A15 V3Pt (Pm-3n), Cr substituting for Pt, 1 in 8 | r2SCAN | density of states N(E) averaged over approximately EF ± 0.4 eV 1.018 states/eV per atom
TiCo2NiSi5 (P3m1), neutral Ni-site vacancy (VNi), 36 atoms per supercell | HSE12s | density of states N(E) averaged over approximately EF ± 0.4 eV 0.282 states/eV per atom
VNbCSn (P-3m1), neutral H interstitial, 32-atom cell | r2SCAN+SOC | density of states N(E) averaged over approximately EF ± 0.4 eV 0.572 states/eV per atom
ordered PtS0.6Se1.2Te0.2 (P3m1), neutral interstitial Li (Li_i), 45 atoms per supercell | r2SCAN+D3(BJ) | density of states N(E) averaged over approximately EF ± 0.4 eV 0.277 states/eV per atom
Ag3TeS3 (P21/m) | optB88-vdW | density of states N(E) averaged over approximately EF ± 0.4 eV 0.268 states/eV per atom
LaCuRuGe2 (F222) | r2SCAN | density of states N(E) averaged over approximately EF ± 0.4 eV 0.727 states/eV per atom | VRH shear modulus G 40.09 GPa | Hill Young's modulus EH 106.9 GPa | Poisson's ratio νH in the Hill approximation 0.334 | longitudinal wave speed cL in a polycrystal 4.474 km/s | isotropic aggregate VS 2.235 km/s
NiAl2O4 (I41/amd), vanadium substitutional on Al, site fraction 1/8 | r2SCAN (remark: doubtful: the cell isn't fully relaxed) | density of states N(E) averaged over approximately EF ± 0.4 eV 0.094 states/eV per atom | DOS spin polarization near EF -12.42 % | M_tot per cell 10 Bohr magnetons | maximum spin magnetic moment on a single atom 1.677 Bohr magnetons
Rh3NiZn4 (P4/mmm) | vdW-DF3-opt1 | density of states N(E) averaged over approximately EF ± 0.4 eV 0.672 states/eV per atom
Ag2CuSn (P4/mmm), neutral Cu-site vacancy (VCu), 32 atoms per supercell | HISS | density of states N(E) averaged over approximately EF ± 0.4 eV 0.248 states/eV per atom
ordered Hf0.375Zr0.625N (P-1), C substitutional on N (CN) (site 2 of 4), site fraction 1/16 | HISS | density of states N(E) averaged over approximately EF ± 0.4 eV 0.247 states/eV per atom
D0c Pt3Al, Li substitutional on Al (LiAl), site fraction 1/8 | LDA (remark: doubtful: the cell's symmetry or starting geometry may have kept it from a lower structure) | density of states N(E) averaged over approximately EF ± 0.4 eV 0.626 states/eV per atom
6R-TaS2 (R3m), Ni substituting for Ta (site 2 of 2), 1 in 8 | rev-vdW-DF2 | density of states N(E) averaged over approximately EF ± 0.4 eV 0.419 states/eV per atom
Mg4Zn3 (P63/m) | HSE06 | density of states N(E) averaged over approximately EF ± 0.4 eV 0.264 states/eV per atom
SrPd2Zn (C2/m) | BEEF-vdW | density of states N(E) averaged over approximately EF ± 0.4 eV 0.338 states/eV per atom
Ti3VGeSi7 (P2), neutral Ti-site vacancy (v_Ti) (next to 2 Ge, 8 Si and 4 Ti), 36 atoms per supercell | r2SCAN | density of states N(E) averaged over approximately EF ± 0.4 eV 0.392 states/eV per atom
Mn3FePt2Ni6 (Pmm2), neutral Mn-on-Ni antisite (site 3 of 3), 24-atom cell | r2SCAN | density of states N(E) averaged over approximately EF ± 0.4 eV 0.527 states/eV per atom | DOS spin polarization near EF -27.49 % | M_tot per cell 41.41 Bohr magnetons | maximum spin magnetic moment on a single atom 3.800 Bohr magnetons
Hf5C3Sn2 (P-1) | PBEsol | density of states N(E) averaged over approximately EF ± 0.4 eV 0.270 states/eV per atom
LaPd4B (P6/mmm), neutral Pd-site vacancy (VPd) (6-fold site), 36 atoms per supercell | r2SCAN+SOC | density of states N(E) averaged over approximately EF ± 0.4 eV 0.385 states/eV per atom
Mg3Pd4Sb (R-3m), neutral Sb vacancy, 32-atom cell | r2SCAN+D3(BJ)-ATM | density of states N(E) averaged over approximately EF ± 0.4 eV 0.359 states/eV per atom
BeSn2ZnTe4 (P-1) | r2SCAN | density of states N(E) averaged over approximately EF ± 0.4 eV 0.250 states/eV per atom
B1 ScSe, Nb substitutional on Sc (NbSc), site fraction 1/16 | LDA | density of states N(E) averaged over approximately EF ± 0.4 eV 0.645 states/eV per atom
Hf2TaSe3Te3 (Cm), neutral Te-site vacancy (VTe) (next to 2 Hf and 1 Ta), 27 atoms per supercell | optB88-vdW | density of states N(E) averaged over approximately EF ± 0.4 eV 0.473 states/eV per atom
ScZr4TiSi4 (P4/m), Ge substitutional on Si (GeSi), site fraction 1/16 | LDA | density of states N(E) averaged over approximately EF ± 0.4 eV 0.839 states/eV per atom
PtCu2Al (P4/mmm), neutral Pt-on-Cu antisite, 32-atom cell | r2SCAN | density of states N(E) averaged over approximately EF ± 0.4 eV 0.333 states/eV per atom
Nb2RhCo2 (P4/mbm), Ag substitutional on Rh (AgRh), site fraction 1/6 | r2SCAN | density of states N(E) averaged over approximately EF ± 0.4 eV 0.707 states/eV per atom
MgPt6Sn (P4/mmm), neutral Pt-site vacancy (VPt) (next to 2 Mg, 8 Pt and 2 Sn), 32 atoms per supercell | rev-vdW-DF2 | density of states N(E) averaged over approximately EF ± 0.4 eV 0.628 states/eV per atom
YCo2In (Pmma) | r2SCAN+rVV10 | density of states N(E) averaged over approximately EF ± 0.4 eV 0.690 states/eV per atom | DOS spin polarization near EF -33.17 % | maximum spin magnetic moment on a single atom 1.891 Bohr magnetons
majindeite (Mg2Mo3O8), La substitutional on Mo (LaMo), site fraction 1/6 | PBEsol (remark: doubtful: the cells may differ in a second way, such as a distortion that only some of them made, so their differences needn't come from the stated change) | density of states N(E) averaged over approximately EF ± 0.4 eV 0.226 states/eV per atom
In3Sn (P4/mmm), neutral In vacancy (site 1 of 2), 32-atom cell | LDA (remark: doubtful) | density of states N(E) averaged over approximately EF ± 0.4 eV 0.469 states/eV per atom
Ta4AlS8 (F-43m) | HSE12s | density of states N(E) averaged over approximately EF ± 0.4 eV 0.388 states/eV per atom
Sc8As4S3 (C2/m) | rSCAN | density of states N(E) averaged over approximately EF ± 0.4 eV 0.419 states/eV per atom
Ti5Nb3N8 (P-1) | PBEsol | density of states N(E) averaged over approximately EF ± 0.4 eV 0.441 states/eV per atom